{"formula": "reaction Mo((CH3)3CN)2(N(CH3)2)2(g) + 6 N2H4(g) → Mo(s) + 12 HCN(g) + 21 H2(g) + 2 N2(g)", "xc": "r²SCAN+rVV10//rev-vdW-DF2", "remark": "this method missed its lab check, putting depositions too far uphill", "electronic energy of reaction [eV]": 22.71, "free energy change of the reaction at 200 °C, 1 bar of each gas [eV]": -0.87, "free energy change of the reaction at 300 °C, 1 bar of each gas [eV]": -4.65, "free energy change of the reaction at 400 °C, 1 bar of each gas [eV]": -8.49}